Q: What does DFT-HSE06 give for cubic Zn3AgK4F12 [Im-3m]?
A: The theoretical band gap is 1.9 eV.

Q: What does DFT-HSE06 give for orthorhombic MnNa2N2 [Ibam]?
A: The theoretical band gap is 2.0 eV.

Q: What does r2SCAN+rVV10 give for monoclinic AgHoRaS3 [C2/m] (remark: 4f levels left out)?
A: The theoretical band gap is 1.3 eV.

Q: What does DFT-HSE06 give for monoclinic SnAu3P7 [P21/m]?
A: The theoretical band gap is 0.5 eV.

Task: estimate the DFT-HSE06 result for triclinic Cu5Bi2B4O14 [P-1].
Answer: theoretical band gap 3.6 eV

Q: What does DFT-HSE06 give for orthorhombic LiH2PO3 [Pna21]?
A: The theoretical band gap is 8.9 eV.

Task: estimate the DFT-HSE06 result for triclinic C8H20S2Si2 [P-1].
Answer: theoretical band gap 5.3 eV

Q: What does DFT-HSE06 give for monoclinic HfGaCl5 [C2/c]?
A: The theoretical band gap is 3.6 eV.